Computed values

[HSE06] CaCoPdGe₂ in #119: DOS near EF (about ±0.4 eV) = 0.349 states/eV per atom, degree of spin polarisation around EF = 2.47 %, largest on-site spin moment = 1.817 μB
[AM05] RuCuO4 in Pnc2: DOS near EF (about ±0.4 eV) = 0.563 states/eV per atom
[LDA] V₂CuAl in #123, Ni_Cu, 1 in every 8 substituted: DOS near EF (about ±0.4 eV) = 0.889 states/eV per atom
[HSE06] NiCo₂O₄ (nickel cobalt oxide) in #74, Zn_Co (6-fold site), 1 in every 8 substituted (remark: doubtful: the run may have ended in a false, metastable or unconverged electronic or spin state): DOS near EF (about ±0.4 eV) = 0.089 states/eV per atom, degree of spin polarisation around EF = 89.27 %
[HSE06+D3(BJ)] TaNbMoS₅Se in #1: DOS near EF (about ±0.4 eV) = 0.459 states/eV per atom, formation energy referenced to the Cm phases of Ta₂MoS₅Se and Nb₂MoS₅Se = -0.229 meV per atom
[HSE06] Ag₃Ni₃TeO₈ in #12, V_Ag× (site 2 of 2), 30-atom simulation cell: DOS near EF (about ±0.4 eV) = 0.006 states/eV per atom, total magnetic moment per cell = 9 μB, largest on-site spin moment = 1.717 μB
[HSE06] Nb₄WGe₃ in #15, V_W×, 32-atom simulation cell (remark: doubtful: the average over energy may be far from the value at the Fermi level itself, and can even change the other way): DOS near EF (about ±0.4 eV) = 0.461 states/eV per atom
[HSE06] Y8Sb3Te4 in C2/m, Se substituting for Te (site 3 of 3), 1 in 8: DOS near EF (about ±0.4 eV) = 0.389 states/eV per atom
[PBEsol] Ru₂PtAl₃ in #65, Ni_Al (14-fold site), 1 in every 12 substituted: DOS near EF (about ±0.4 eV) = 0.441 states/eV per atom
[r2SCAN] Zr₆C₅ in #12, N_C (site 1 of 3), 1 in every 15 substituted: DOS near EF (about ±0.4 eV) = 0.265 states/eV per atom
[PBEsol] Ca₂ScPt₄Si₃ in #21, V_Si× (8-fold site), 30-atom simulation cell: DOS near EF (about ±0.4 eV) = 0.568 states/eV per atom
[PBEsol] ScRhGa₅ in #123, Pd_Rh, 1 in every 4 substituted: DOS near EF (about ±0.4 eV) = 0.304 states/eV per atom
[PBEsol] hafnium indium carbide MAX phase, V_C×, 32-atom simulation cell: DOS near EF (about ±0.4 eV) = 0.351 states/eV per atom
[PBEsol] Hf₃Zr₂TaN₆ in #156: DOS near EF (about ±0.4 eV) = 0.278 states/eV per atom, Voigt–Reuss–Hill shear modulus = 171.7 GPa, VRH Young's modulus = 429.2 GPa, elastic stiffness coefficient c11 = 546.0 GPa, elastic stiffness coefficient c12 = 152.2 GPa, elastic stiffness coefficient c13 = 153.7 GPa
[r2SCAN+rVV10] TiIrCoAl in #216, Mn_Ir, 1 in every 8 substituted (remark: doubtful): DOS near EF (about ±0.4 eV) = 0.285 states/eV per atom, degree of spin polarisation around EF = 88.55 %, total magnetic moment per cell = 6 μB, largest on-site spin moment = 1.240 μB
[r2SCAN] MgY2Ag5 in I4/mmm: DOS near EF (about ±0.4 eV) = 0.501 states/eV per atom